First-principles data

- Al2TeSe2 (I41md), F on Te's site: r2SCAN+rVV10 with HSE06 band edges no. of unpaired e⁻ (charge +1) 0.00, no. of unpaired e⁻ (charge 0) 1, no. of unpaired e⁻ (charge -1) 0.00, no. of unpaired e⁻ (charge -3) 0.00
- GdTa$_{3}$O$_{9}$ (C2/m), (201)-oriented surface, Gd-terminated, with 2 O beneath, from the bulk band edges: DFT-HSE06 ionization potential (IP) 7.2 eV
- Rb$_{2}$Mn$_{3}$O$_{4}$ (C2/c), (110)-oriented surface, Rb-terminated, with O beneath: r2SCAN+U site-projected magnetic moment of the outermost Mn atoms 3.76 μB
- In$_{3}$AsSe$_{3}$ (Cm), P substituting for Se ($\mathrm{P_{Se}}$), 2a position with (x, y, z) = (0.68, 0, 0.53): r2SCAN+rVV10 with HSE06 band edges (remark: further charges may be stable) acceptor ionization energy (0/−) 0.47 eV, E$_{CBM}$ - E(0/−) 0.44 eV
- MgNi2O3(O2) (Cmcm): DFT-r2SCAN volume per atom 13 A^3/atom
- alpha-CaAlF$_{5}$ (C2/c), O substituting for F ($\mathrm{O_{F}}$), atomic position 4e: 0, 0.06, 0.25: DFT-HSE06 E(+/0) - E$_{VBM}$ 1.32 eV, donor ionization energy (+/0) 8.32 eV, acceptor ionization energy (0/−) 4.09 eV, E$_{CBM}$ - E(0/−) 5.54 eV
- MgGeAs$_{2}$ (I$\bar{4}$2d), Ge-site vacancy ($\mathrm{V_{Ge}}$): r2SCAN with HSE06 band edges (remark: further charges may be stable) full width at half maximum of the emission band at 300 K for hole capture at charge -2 0.41 eV
- Cu$_{6}$Zn$_{3}$Sn$_{3}$Se$_{4}$S$_{8}$ (Cm): DFT-r2SCAN E above hull 18 meV atom⁻¹, cohesive energy 3.50 eV per atom, density 5.00 g/cm³, ΔE$_{f}$ with SOC -0.531 eV per atom